First-principles data

DFT (r2SCAN) run on Sn3Pt4CaBa2 in No. 115 finished: ratio of absorption cross-section to particle volume for a small sphere suspended in water at wavelengths of 400 to 700 nm = 24 μm²/μm³, ratio of absorption cross-section to particle volume for a small sphere suspended in water at wavelengths of 700 to 1350 nm = 7.5 μm²/μm³
r²SCAN+U run on Fe7Ca3Si6O24 in No. 1 finished: C24 = 0.5 GPa, C25 = -0.5 GPa, C26 = 7.6 GPa, C34 = -0.4 GPa, C35 = 0.0 GPa, C36 = -5.9 GPa